Formula & Symmetry & Case & Method & Remark & Result \\
\hline
Ce-substituted ZrO2 with the tetragonal P42/nmc structure and an Ce cation fraction of 6.25% & - & -2% biaxial strain relative to the polar phase's (111) plane, lowest-energy orientation for this phase, one Zr30Ce2O64 SQS cell & r2SCAN+rVV10 & - & volume per cation site 33.75 Å^3; mean of the two in-plane normal stresses (positive in tension) -3.3 GPa \\
otherwise H-covered Si(001)-2×1 with unrebonded SB steps & - & reaction SiH2Cl2(g) → SiHCl2* + H* (dissociative adsorption) at two neighbouring atoms of a step's edge (bare Si and bare Si), 4.73 nm² cell & RPBE//r2SCAN+rVV10 & r2SCAN+rVV10 missed its lab check on barriers; a spin crossing wasn't calculated & Ea from the adsorbed state 0.34 eV; apparent barrier referenced to separated reactants 0.59 eV; reverse barrier 2.08 eV; overall reaction barrier, maximum energy rise from any state to a subsequent state 0.59 eV \\
clean alpha-Al2O3 (0001) & - & ordered monolayer of the phosphonic acid C10H6F17O3P (R-PO(OH)2 → RPO3H* + H*, R = 1H,1H,2H,2H-perfluorodecyl, H* on a surface anion), molecular coverage 2.56 nm⁻², 1 per periodic cell & optB88-vdW on rev-vdW-DF2 geometries & this kind of calculation missed its lab check; such changes were mostly too negative; protons moved, so the layer isn't quite the equation's product; includes a rearrangement of the surface & work function shift ΔΦ on coating (vacuum-level step, excluding band bending) 1.40 eV \\
clean Ru(0001) & - & C atom (bonded to 3 H and F) of intact adsorbed CH3F, adsorbate coverage of 0.99 per nm² & PBEsol ΔSCF on r2SCAN+rVV10 geometries & its lab check passed, but had no case like this & C 1s core-level binding energy relative to EF (calibrated against one experimental peak) 286.47 eV \\
gaseous WF3(NH2) & - & name: amidotrifluorotungsten & ωB97M-V without VV10//ωB97X-D3(BJ) & - & permanent electric dipole moment 3.30 D \\
gas-phase reaction [ZnMeBr]2 → 2 ZnMeBr & - & - & a collision-limit estimate on ωB97M(2)//PBE0-D3(BJ) & not checked against measurements & log10 k∞ (s⁻¹), upper bound, 200 °C 9.2; log10 k∞ (s⁻¹), upper bound, 300 °C 10.4; log10 k∞ (s⁻¹), upper bound, 400 °C 11.3 \\
platinum & Fm-3m & H atom adsorption on the (111) surface, stepped (332) slab, no reconstruction, step type: B (close-packed, triangular microfacet), terrace width: 12.8 Å, coverage: 1 H per 8.3 Å of step, site: fcc hollow at step, Pt coordination: 2 edge + 1 terrace & r2SCAN+rVV10 on rescaled PBEsol geometries & not checked against measurements & relative energy ΔE with respect to the most favorable terrace site 0.06 eV \\
amorphous InGaZnO4 generated with a cooling rate of 270 K/ps & - & O atom (bonded to 1 In and 2 Ga; 3.04 Å from the defect) at interstitial H (charge -1; as a hydroxyl; nearest metals Zn at 2.5 Å, Ga at 2.8 Å, In at 2.9 Å, Zn at 3.0 Å and Ga at 3.1 Å) & HSE06 on r2SCAN geometries & such values missed their lab check; a learned potential made the glass; metals trap two of the electrons, and in HSE06 such forms are almost never as stable as charge +1; includes a lasting rearrangement of the glass & ¹⁷O C_Q 5.48 MHz \\
bare CoSi2(111), ending in a Si-Co-Si trilayer & - & C atom (bonded to 3 H and Al; one of 2 alike) of intact adsorbed AlMe3, coverage 0.91 per nm² & r2SCAN+rVV10 & at best metastable, as a reacted form is lower & min. C-H bond distance 1.09 Å; d_max(C–H) 1.10 Å; carbon–aluminum bond length 1.96 Å; z − z(top heavy atom of the adsorbate-free surface) 3.2 Å \\
clean Mo(110) & - & S atom (bonded to 2 H, and to 2 Mo of the surface) of intact adsorbed H2S, adsorbate coverage of 0.89 per nm² & PBEsol ΔSCF on r2SCAN+rVV10 geometries & at best metastable, as a reacted form is lower & S 2p3/2 core-level binding energy relative to EF (calibrated against one experimental peak) 164.18 eV \\
a-SiO2 with CH3 bonded to surface Si at 4.1 groups/nm² & - & O atom (in C2H4O2; bonded to H and C; donating an H bond to O) of reacted acetic acid (turned into C3H7O2 (with CH3 from the slab, on Si)), adsorbate coverage of 0.69 per nm² & r2SCAN ΔSCF on r2SCAN+rVV10 geometries & its lab check passed, but had no case like this; one small patch, and a learned potential made the glass; other products may be lower & EB(O 1s) (adsorbate-free surface E_vac = 0, calibrated to one experimental line) 537.21 eV; ΔEB(O 1s) relative to the substrate line -0.13 eV; O 1s XPS shift due to initial-state effects, measured from the substrate's own peak -0.43 eV; ΔBE_final(O 1s) vs. substrate peak 0.30 eV \\
Bi6AgS9 & C2/m & r2SCAN-optimized geometry with lattice parameters b < a < c & HSE06 + Boltzmann transport with a constant relaxation time & the same calculation in r2SCAN missed its lab check on Hall coefficients for a constant mean free path; without dispersion, so weakly bound layers or chains may lie too far apart; a component's sign depends on the scattering that is assumed; so anisotropic that a polycrystal's value can lie far from the mean; numerically unsure, as it hardly conducts in one direction & low-field ordinary Hall constant at 295 K, averaged over field directions (positive if hole-like) -32.9 ×10⁻¹⁰ m³/C \\
nickel monoaluminide & Pm-3m & vacancy-assisted palladium migration, Ni-site substitutional–vacancy pair, vacancy also on the Ni site & optB86b-vdW on r2SCAN geometries & not checked against measurements; an upper bound; activation energies built on it missed their lab check & migration barrier in all three dimensions 2.45 eV; E_saddle,max (solute hops) − E_min (solute–vacancy pair) 2.33 eV \\
interstitial-type O defect in an electrode/dielectric/electrode stack of TaN(001) and amorphous SiO2 with 4.0 more O per square nanometre & - & interface 1, 3.3 Å on the electrode side, density per area 8.0×10¹³ cm⁻² & LAK & one site in one model; only its sign was checked against measurements & ΔSBH for electrons (positive = increase in effective work function) -0.39 eV \\
OH adsorbed on bare Ta(110) & - & coverage 0.81 per nm², reacted: split into O (on Ta) and H (on Ta), 1 O-H bond opened & r2SCAN+rVV10 & this method missed its lab check; other products may be lower & reactive adsorption energy from the gas (negative if exothermic) -6.95 eV \\
wz-GaN with a cation-site In concentration of 16.7% & - & (0001) thin film under -2% biaxial strain, one quasirandom Ga40In8N48 supercell & r2SCAN+rVV10 & not checked against measurements & thickness-mode electromechanical coupling coefficient kt² 1.1 % \\
5-layer stack of H-MoTe2 in AbA CaC AbA CaC AbA stacking & - & stacking written from the bottom layer up, anion sites capitalized & optB86b-vdW & not checked against measurements & cell parameter a (kept at the isolated-layer value) 3.518 Å; binding energy per pair of adjacent layers 24.92 meV Å⁻²; dipole potential step (upper vacuum relative to lower vacuum) 0.0 mV; OOP 2D polarization (positive when pointing up) 0.000 pC/m \\
CCHCHCHCCHCHC* fragmentation step giving CHCHCHC* + CCHCHC* on an Rh(111) slab & - & - & r2SCAN+rVV10//rev-vdW-DF2 & the same calculation in rev-vdW-DF2 missed its lab check; the slab's lower magnetic state isn't used & reaction barrier measured from the adsorbed reactant 1.45 eV \\
amorphous WO3 with 4.1 × 10¹⁴ OH/cm² (model of W native oxide) & - & reaction O-H* + butanal → O-(butanal·H)*, slab cell with a surface area of 1.46 nm² & r2SCAN+rVV10 & one patch of a glass that a learned potential made & Bader atomic charge of the H atom taking part in the reaction, at the transition state 0.66 e; Bader atomic charge of the C atom taking part in the reaction, at the transition state 0.95 e \\
an adlayer of SiH on Si-terminated tetragonal WSi2(112) & - & 1.24 nm² cell & r2SCAN+rVV10//rev-vdW-DF2 & not checked against measurements & integral formation energy per adsorbate at 0.8 nm⁻², SiH4(g)/H2(g) references -0.36 eV; integral formation energy per adsorbate at 9.6 nm⁻², SiH4(g)/H2(g) references -0.31 eV \\
NiSi2(111) slab with one Cl atom substituted at the Ni site 3.8 Å below its Si-terminated surface & - & Cl does not stay on-site when relaxed & RPBE on rescaled rev-vdW-DF2 geometries & the same calculation in rev-vdW-DF2 missed its lab check on pure metals & ΔE_sub for μ(Cl) = E(HCl gas) − ½ E(H2 gas) and μ(Ni) = E(FM solid Ni) 5.69 eV \\
Si nitride Si-N scission by HF (Si(NH2)2F-NH2 cluster, aqueous phase) & - & explicit solvation by 3 further H2O, 1 mol dm⁻³ etchant, by an associative mechanism & DLPNO-CCSD(T)/CBS//B3LYP-D4 plus ωB97M-V/SMD solvation & this method missed its lab check; the change with temperature is unreliable; ωB97M-V's Si-N barriers are far below those from measured etch rates & log10 of the per-bond transition state theory rate in s⁻¹ at 80 °C in 1 M etchant 7.8 \\
a-Si3N4 with an areal density of 4.3 per nm² for NH2 and 4.3 per nm² for NH & - & reaction N-H* + Hf(NMe2)4 → N-Hf(NMe2)3* + HNMe2 (Hf(NMe2)4 = tetrakis(dimethylamido)hafnium), slab cell with a surface area of 1.16 nm² & r2SCAN+rVV10 & crowded by its periodic images; one patch of a glass that a learned potential made; the slab has a lower form & Bader atomic charge of the Hf atom taking part in the reaction, at the transition state 2.50 e \\
otherwise H-covered Ge(110) & - & reaction SiH4(g) → SiH3* + H* (dissociative adsorption) at two bonded surface atoms (bare Ge and bare Ge), 1.36 nm² cell & HSE06-D3(BJ)//r2SCAN+rVV10 with a ωB97M-V cluster correction & r2SCAN+rVV10 missed its lab check on barriers & Ea from the adsorbed state 0.93 eV; apparent barrier referenced to separated reactants 0.56 eV; reverse barrier 2.25 eV; overall reaction barrier, maximum energy rise from any state to a subsequent state 0.93 eV \\